{"formula": "m-Hf0.5Zr0.5O2 (011) slab in vacuum (P21/c, 8 cation layers)", "case": "Hf and Zr in alternate planes, with 3 HF taken up on each face per 38 Å² cell", "xc": "r²SCAN+rVV10", "remark": "not checked against measurements; sensitive to the arrangement of H", "mean cation q_Bader (cation layer 7 from the higher-E_vac face) [e]": 2.67, "mean cation q_Bader (cation layer 8 from the higher-E_vac face) [e]": 2.72}